Calculated properties

Compound	Case	Functional	Remark	net Rh atom uptake per ALD cycle at 100 °C [atoms/nm²]	net Rh atom uptake per ALD cycle at 200 °C [atoms/nm²]	net Rh atom uptake per ALD cycle at 300 °C [atoms/nm²]
three-step thermal ALD of Rh on the Rh(111) surface (Rh(acac)(CO)2 → O2 → H2)	doses: 10 Pa for 2 s then 100 Pa for 10 s then 100 Pa for 10 s, with 5 s purges, acac: acetylacetonate	a mean-field microkinetic model on r²SCAN+rVV10//rev-vdW-DF2 (worse than guessing on published processes)	this model missed its lab check; the model has no sink for the precursor's carbon, so any that stays limits growth; the slab's lower magnetic state isn't used; self-limited growth	1.1	3.1	4.8